Calculated properties

N-site C (next to 1 Al and 3 In) in ordered In0.5Al0.5N [R3m] (site fraction 1/14) was studied in DFT (r2SCAN) (remark: doubtful), where its net spin moment of the cell equals 1 μB.

Within vdW-DF, neutral Cu at an interstitial site in TiSnS2Se2 [P3m1] (supercell of 24 atoms) (remark: doubtful: the moment doesn't fit the electron count, so bands are partly filled on this k-mesh) is found to have a net spin moment of the cell of 0.651 μB and a largest spin moment on one atom of 0.200 μB.

A neutral N vacancy defect in willemite-II Si3N4 (supercell of 28 atoms) was studied in DFT (PBEsol), where its net spin moment of the cell equals 1 μB and its largest spin moment on one atom equals 0.044 μB.

Within PW91, Ga-site Sn in ordered LiGa0.5Al0.5O2 [C2221] (site fraction 1/4) is found to have a net spin moment of the cell of 0.926 μB and a largest spin moment on one atom of 0.259 μB.

Within LAK, Y-site Ba (site 1 of 3) in Y3ScO6 [R3] (site fraction 1/9) is found to have a net spin moment of the cell of 1 μB and a largest spin moment on one atom of 0.206 μB.

Within SCAN, a neutral native Ge interstitial in diamond-cubic Ge (supercell of 32 atoms) (remark: doubtful: the moment doesn't fit the electron count, so bands are partly filled on this k-mesh) is found to have a net spin moment of the cell of 1.107 μB and a largest spin moment on one atom of 0.075 μB.

Within DFT (PBE), a neutral Se antisite on the W site in ordered W0.5Mo0.5Se2 [P-6m2] (supercell of 24 atoms) is found to have a net spin moment of the cell of 0.000 μB and a largest spin moment on one atom of 0.000 μB.

Li-site Zn (9-fold site) in hexagonal Li3P [P63/mmc] ((0001)-oriented, in-plane biaxial strain of +2%, 1 of 54 sites doped) was studied in DFT (r2SCAN) (remark: doubtful), where its net spin moment of the cell equals 0.250 μB and its largest spin moment on one atom equals 0.015 μB.

A neutral Ga vacancy defect in Ga2Al2SnO8 [C2/m] (supercell of 39 atoms) was studied in DFT (LDA), where its net spin moment of the cell equals 3 μB and its largest spin moment on one atom equals 0.475 μB.

S-site Bi (site 5 of 5) in ordered MoS1.25Se0.75 [P3m1] (site fraction 1/15) was studied in revPBE (remark: doubtful), where its net spin moment of the cell equals 0.473 μB and its largest spin moment on one atom equals 0.066 μB.

Ni substituting for Zn (site 1 of 2) in MgZnO2 [R3m] (1 in 8) was studied in DFT (PBEsol), where its net spin moment of the cell equals 2.029 μB and its largest spin moment on one atom equals 1.516 μB.

A neutral N vacancy defect (site 3 of 4) in ordered Ge1.5Sn1.5N4 [C2] (supercell of 28 atoms) was studied in DFT (PBEsol) (remark: doubtful: the moment doesn't fit the electron count, so bands are partly filled on this k-mesh), where its net spin moment of the cell equals 0.630 μB and its largest spin moment on one atom equals 0.048 μB.